1. N4IBr3Cl4 (space group P-1): HSE06+D3(BJ) formation energy from the elements -0.18 eV/atom
2. GePb9 (space group R3m): PBEsol formation energy from the elements 0.32 eV/atom
3. MgLaAg2Al (space group I-4m2): optB88-vdW formation energy from the elements -0.32 eV/atom
4. Ca2MgH6 (space group P-3m1): SCAN formation energy from the elements -0.51 eV/atom
5. Sr3SnO4 (space group Amm2): r²SCAN+rVV10 formation energy from the elements -2.64 eV/atom
6. W2GeSi3 (space group Amm2): HSE06 (remark: doubtful: it includes the strain energy of another functional's geometry) formation energy from the elements -0.24 eV/atom
7. Nb3Al3Si2C4 (space group P-3m1): r²SCAN+SOC formation energy from the elements -0.20 eV/atom
8. Ag2Sb (space group Fm-3m): HSE06 formation energy from the elements 0.08 eV/atom
9. Nb2Pt3 (space group I4/mmm): r²SCAN formation energy from the elements -0.67 eV/atom
10. SrYAl2Ga2 (space group Imm2): HSE06 formation energy from the elements -0.45 eV/atom
11. β-aluminum titanate: rev-vdW-DF2 (remark: doubtful: it includes the strain energy of another functional's geometry) formation energy from the elements -3.24 eV/atom; vs experimental value: formation enthalpy -2625.5 kJ/mol (298 K)
12. BaCl4 (space group P-1): r²SCAN formation energy from the elements -1.77 eV/atom
13. TiCrIr6 (space group P4/mmm): r²SCAN formation energy from the elements -0.49 eV/atom
14. Sn3ZnO4 (space group Amm2): rVV10 formation energy from the elements -1.36 eV/atom
15. YInSe2 (space group R3m): PBEsol formation energy from the elements -1.27 eV/atom
16. PdAlTe4 (space group C2/m): PBEsol formation energy from the elements -0.32 eV/atom